Compound & Space group & Theory & DOS at the Fermi level [per eV per atom] \\
\hline
Ga$_{2}$SrAs$_{2}$ & R-3m, #166 & r2SCAN+rVV10 & 0.001 \\
GaPtMg & P6$_{3}$/mmc, #194 & r²SCAN & 0.29 \\
Mo$_{2}$CaGe$_{2}$C & P4/mmm, #123 & r²SCAN & 0.44 \\
TiHf$_{2}$C$_{2}$ & Pmmn, #59 & r²SCAN & 0.39 \\
RhMgP & P-62m, #189 & r²SCAN & 0.25 \\
Pt$_{3}$Y$_{2}$GeSi$_{4}$ & P-4m2, #115 & r²SCAN & 0.28 \\
Sn$_{2}$Au$_{2}$PtSb$_{2}$ & C2/m, #12 & r²SCAN & 0.44 \\
Rh3Bi2S2 & R-3m & r²SCAN & 0.47 \\